Computed values

r²SCAN+SOC gives the (100) surface of Ba8La (space group I4/mmm) (19.0 Å film) a density of states N(E) averaged over approximately E$_{F}$ ± 0.2 eV of 1.946 states/eV per atom.